Simulation summary

- N dangling bond (backed by two Si) with added F near the interface of Si3N4 on the polar faces of GaN, N-face (000-1) GaN/a-Si3N4 interface 2, 2.5 Å into the Si3N4: HISS (remark: one site in one model; shallow levels aren't counted; a lower structure may be missing; the passivant doesn't stay bonded at the defect; the defect moves or rebonds away from this site) equilibrium charge state with EF = E_VBM of GaN 2 e, stable charge state at the CBM of GaN 0.00 e